Computed values

| formula | space group | system | functional | remark | result |
|---|---|---|---|---|---|
| sapphire (Al2O3) | - | vacancy–nitrogen complex (v_O–N_O), total spin moment of 1 μB in the +2 charge state and 0 μB in the +1 charge state, with a metastable structure in the +1 charge state | DFT-HSE06 | such energies were too low in their lab check | vertical emission energy if radiative (electron capture at charge +2) 4.54 eV; vertical photoionization energy (electron release from charge +1) 7.63 eV; vertical emission energy if radiative (hole capture at charge +1) 0.48 eV; vertical photoionization energy (hole release from charge +2) 3.57 eV |
| monoclinic ZrO2 | - | silver dopant on a zirconium site, total magnetic moment 1 μB for q = -2 and 0 μB for q = -3 | DFT-HSE06 | the host also self-traps holes; such energies were too low in their lab check | vertical emission energy if radiative (hole capture at charge -3) 1.66 eV; vertical photoionization energy (hole release from charge -2) 4.03 eV |
| baddeleyite-type HfO2 | - | vacancy–tungsten complex (v_O–W_Hf), O site of CN 3 (mean O–Hf 2.08 Å), net spin 2 μB at charge +2, 1 μB at charge +1, metastable at charges +2 and +1 | DFT-r2SCAN | the host also self-traps holes; such energies were too low in their lab check | vertical emission energy if radiative (hole capture at charge +1) 1.68 eV; vertical photoionization energy (hole release from charge +2) 3.49 eV |
| diamond (C) | - | sodium substitutional, total magnetic moment 3 μB for q = 0 and 2 μB for q = -1 | DFT-r2SCAN | the spin is unsure; such energies were too low in their lab check | vertical emission energy if radiative (electron capture at charge 0) 1.53 eV; vertical photoionization energy (electron release from charge -1) 1.65 eV; vertical emission energy if radiative (hole capture at charge -1) 2.71 eV; vertical photoionization energy (hole release from charge 0) 2.83 eV |
| beta-Si3N4 | - | titanium–carbon complex (Ti_Si–C_Si), total spin moment of 1 μB in the +1 charge state and 0 μB in the 0 charge state, with a metastable structure in the +1 charge state | DD-r²SCAN | such values missed their lab check | vertical emission energy if radiative (electron capture at charge +1) 5.38 eV; vertical photoionization energy (hole release from charge +1) 1.57 eV |
| 4H-SiC | - | vacancy–carbon complex (v_Si–C_Si), one Si(h) and one Si(k) site, total magnetic moment 0 μB in charge state 0 and 1 μB in charge state -1, metastable configuration for charge -1 | DFT-r2SCAN | the spin is unsure; may be a broken-symmetry spin state; such energies were too low in their lab check | vertical emission energy if radiative (electron capture at charge 0) 1.17 eV; vertical photoionization energy (electron release from charge -1) 1.71 eV; vertical emission energy if radiative (hole capture at charge -1) 0.90 eV; vertical photoionization energy (hole release from charge 0) 1.43 eV |
| MgO | Fm-3m | vacancy of Mg, net spin 3 μB at charge +1 and 2 μB at charge 0 | HISS | such values missed their lab check | vertical emission energy if radiative (electron capture at charge +1) 5.60 eV; vertical photoionization energy (hole release from charge +1) 2.21 eV |
| ordered Hf0.5Zr0.5O2 | #7 | vacancy–silicon complex (v_O–Si_Hf), on the O sublattice with 2 Hf and 1 Zr neighbours, average bond length 2.11 Å, total magnetization 0 μB for q = 0 and 1 μB for q = -1, in a metastable structure at q = -1 | DFT-r2SCAN | it has rearranged away from the named sites; the host also self-traps holes; such energies were too low in their lab check | vertical emission energy if radiative (hole capture at charge -1) 3.39 eV |
| aluminum nitride AlN | - | molybdenum dopant on an aluminum site, total magnetic moment 0 μB for q = +3 and 1 μB for q = +2 | DFT-r2SCAN | such energies were too low in their lab check | vertical emission energy if radiative (electron capture at charge +3) 3.60 eV; vertical photoionization energy (hole release from charge +3) 1.31 eV |
| rutile (TiO2) | - | technetium dopant on a titanium site, total magnetic moment 2 μB for q = +1 and 3 μB for q = 0 | DD-r²SCAN | depends on the cell's size; such values missed their lab check | vertical emission energy if radiative (electron capture at charge +1) 1.10 eV; vertical photoionization energy (electron release from charge 0) 2.88 eV |
| gallium nitride GaN | - | phosphorus–aluminum complex (P_N–Al_Ga), total magnetic moment 1 μB for q = +1 and 0 μB for q = 0 | DFT-HSE06 | the pair isn't bound at some charges; such energies were too low in their lab check | vertical emission energy if radiative (electron capture at charge +1) 2.56 eV; vertical photoionization energy (hole release from charge +1) 0.65 eV |
| hexagonal La2O3 | #164 | carbon dopant on an oxygen site, total spin moment of 1 μB in the +1 charge state and 2 μB in the 0 charge state, with a metastable structure in the 0 charge state | DFT-r2SCAN | one charge is never the lowest (negative U); the host also self-traps holes; such energies were too low in their lab check | vertical emission energy if radiative (hole capture at charge 0) 2.61 eV |